First-principles data

Calculations on Si(ads) on the Nb (110) facet (most favorable site, 1.6 Si atoms nm⁻²) with rev-vdW-DF2 yield a vibrational frequency of Si in the fixed host (lowest of three modes) of 143 cm⁻¹, a vibrational frequency of Si in the fixed host (middle of three modes) of 263 cm⁻¹ and a vibrational frequency of Si in the fixed host (highest of three modes) of 284 cm⁻¹.